4H-silicon carbide, B<sub>Si</sub>-Mg<sub>Si</sub>, 4H polytype, charge 0, spin 3/2, on the quasi-cubic site of Si and the quasi-cubic site of Si, about C1 symmetry, nucleus: B with 4 C at 1.67 to 1.77 Å, part of the defect, 1.67 Å from the atom with the most spin / r²SCAN on HSE06 geometries (remark: the ground state is unsure) / spin density integrated over the atom's Voronoi cell: -0.002 electrons